In the lab, unstrained ZnSe (wurtzite, P63mc) shows a = 4, c = 6.54 Å (300 K) and a density of 5.266 g/cm³. When wurtzite zinc selenide (+3% uniaxial strain along [11-20]) is calculated with HSE06, the a is 4.021 Å, the cell parameter along the c axis is 6.568 Å, the mass density is 5.108 g/cc, the ⟨dNN⟩ is 2.468 Å, the shortest bond length from Se to its first coordination sphere is 2.468 Å and the distance from Se to its farthest first-shell neighbor is 2.489 Å.
When Sn2As2Se5 [P-3m1] (P-3m1 order with 0% unlike pairs) is calculated with rev-vdW-DF2, the formation enthalpy is -0.22 eV per atom.
When Mg2HfTiN4 [P-1] (P2/m order) is calculated with HSE06, the a is 3.090 Å, the lattice parameter b is 5.341 Å, the cell parameter along the c axis is 5.341 Å and the mass density is 6.611 g/cc.
When MnIrCoAl [P4/nmm] is calculated with HSE06, the electronic DOS in a window of about ±0.2 eV centered on the Fermi energy is 0.401 states/eV per atom, the degree of spin polarisation around EF is -27.38 % and the maximum local spin moment is 3.801 μ_B.
When KCaTi2O6 [P4/mmm] is calculated with GAM, the electronic DOS in a window of about ±0.2 eV centered on the Fermi energy is 0.484 states/eV per atom.
We ran r2SCAN on B20 cobalt monosilicide [P213] (+2% uniaxial strain along [111], other dimensions held) and found that its ⟨dNN⟩ is 2.304 Å, its shortest bond length from Si to its first coordination sphere is 2.297 Å and its distance from Si to its farthest first-shell neighbor is 2.762 Å.
When CClN [Pmmn] (at 1.5 GPa) is calculated with HSE06+D3, the CBM effective mass is 0.80 m0.
We ran PBEsol on HgZnO2 [R-3m] and found that its V/N is 13.4 Å³ per atom.
When Zr4Ti3Al5V4 [I4mm] is calculated with PBEsol, the electronic DOS in a window of about ±0.4 eV centered on the Fermi energy is 1.060 states/eV per atom.
When β-acetonitrile (C2H3N) [Cmc21] is calculated with PBEsol+D3(BJ), the mh* (harmonic average over directions) is 1.587 m0.
When KNaTa2O6 [Amm2] (at 2.5 GPa) is calculated with PBEsol, the a is 7.906 Å, the lattice parameter b is 5.592 Å, the cell parameter along the c axis is 5.592 Å, the mass density is 6.985 g/cc, the ⟨dNN⟩ is 2.134 Å and the shortest bond length from O to its first coordination sphere is 1.960 Å.
When PdAgSn4 [P4/mmm] is calculated with r2SCAN+SOC, the electronic DOS in a window of about ±0.2 eV centered on the Fermi energy is 0.368 states/eV per atom.
When Pb3SnTi2O9 [P4/mmm] (at 1.5 GPa) is calculated with r2SCAN (remark: doubtful), the mh* (harmonic average over directions) is 0.505 m0.
When MgGeBi2 [P4/mmm] (on the lattice of MgSnBi2) is calculated with HSE06 (remark: doubtful), the electronic DOS in a window of about ±0.2 eV centered on the Fermi energy is 0.460 states/eV per atom and the mean Fermi speed is 9.986 10⁵ m/s.
We ran HSE06 on Mn3Sn [P63/mmc] (at 6 GPa) and found that its calculated band gap Eg is 0.00 eV.
We ran PBEsol on HgZnSe2 [Cm] (Pm order with 50% unlike pairs) and found that its calculated band gap Eg is 0.00 eV.